compound	case	method	remark	nearest-neighbour Cl_ads–Al_surf distance [Å]	longest Ta-Cl bond length in the adsorbate [Å]
TaCl₅ adsorbate on Al-terminated Al₃Ta(110) bearing 7.2 Cl atoms nm⁻²	surface cell area 1.4 nm²	rev-vdW-DF2	the surface itself rearranges; the layer rearranges into a lower form than its reference; may include a further rebuilding of the surface	2.49	2.47